First-principles data

Q: What does HSE06 give for InGaAl3As3Sb2 (C222, no. 21)?
A: The mean interatomic distance between indium and its 4 nearest neighbouring atoms is 2.639 Å.

Task: estimate the PBEsol result for InAl2N3 (Cm, no. 8).
Answer: mean interatomic distance between indium and its 4 nearest neighbouring atoms 2.106 Å

Task: estimate the HSE06+D3 result for AlInGa4SeS5 (Cm, no. 8).
Answer: mean interatomic distance between indium and its 4 nearest neighbouring atoms 2.552 Å and mean interatomic distance between aluminum and its 4 nearest neighbouring atoms 2.398 Å

Q: What does r²SCAN give for In7GaAl2P8Sb2 (Pm, no. 6)?
A: The mean interatomic distance between indium and its 4 nearest neighbouring atoms is 2.612 Å and the mean interatomic distance between gallium and its 4 nearest neighbouring atoms is 2.432 Å.

Task: estimate the r2SCAN+D3(BJ) result for InGa3TeSe2S (Pm, no. 6).
Answer: mean interatomic distance between indium and its 4 nearest neighbouring atoms 2.658 Å and mean interatomic distance between gallium and its 4 nearest neighbouring atoms 2.483 Å

Task: estimate the r²SCAN result for AlIn4P2Sb3 (Cm, no. 8).
Answer: mean interatomic distance between indium and its 4 nearest neighbouring atoms 2.722 Å and mean interatomic distance between aluminum and its 4 nearest neighbouring atoms 2.580 Å

Q: What does HSE06 give for InGaAl4N2P4 (Cm, no. 8)?
A: The mean interatomic distance between indium and its 4 nearest neighbouring atoms is 2.390 Å and the mean interatomic distance between gallium and its 4 nearest neighbouring atoms is 2.222 Å.

Q: What does HSE06+D3 give for AlIn4GaSe6 (Cm)?
A: The mean interatomic distance between indium and its 4 nearest neighbouring atoms is 2.666 Å and the mean interatomic distance between aluminum and its 4 nearest neighbouring atoms is 2.467 Å.

Q: What does r²SCAN give for ScIn3Bi2O4 (Amm2, no. 38)?
A: The mean interatomic distance between indium and its 4 nearest neighbouring atoms is 2.190 Å.

Q: What does r²SCAN give for Ag2Zn2InGaS6 (P1, no. 1)?
A: The mean interatomic distance between indium and its 4 nearest neighbouring atoms is 2.474 Å.

Q: What does r²SCAN give for Ga2InB3AsSb5 (Pmm2)?
A: The mean interatomic distance between indium and its 4 nearest neighbouring atoms is 2.721 Å.

Task: estimate the r²SCAN result for Ga2In2B2AsSb5 (Pmm2, no. 25).
Answer: mean interatomic distance between indium and its 4 nearest neighbouring atoms 2.760 Å

Task: estimate the r²SCAN result for In3PAs2 (Pm, no. 6).
Answer: mean interatomic distance between indium and its 4 nearest neighbouring atoms 2.615 Å

Q: What does HSE06 give for InGa2Al2P3Sb2 (C2, no. 5)?
A: The mean interatomic distance between indium and its 4 nearest neighbouring atoms is 2.608 Å and the mean interatomic distance between gallium and its 4 nearest neighbouring atoms is 2.490 Å.

Task: estimate the r2SCAN+D3(BJ) result for ordered Al0.75In0.25Se (Cm, no. 8).
Answer: mean interatomic distance between indium and its 4 nearest neighbouring atoms 2.632 Å and mean interatomic distance between aluminum and its 4 nearest neighbouring atoms 2.489 Å

Q: What does r²SCAN give for In3P2Sb (Cm)?
A: The mean interatomic distance between indium and its 4 nearest neighbouring atoms is 2.654 Å.

Q: What does HSE06 give for In5Ga3P4As4 (Cm, no. 8)?
A: The mean interatomic distance between indium and its 4 nearest neighbouring atoms is 2.585 Å and the mean interatomic distance between gallium and its 4 nearest neighbouring atoms is 2.450 Å.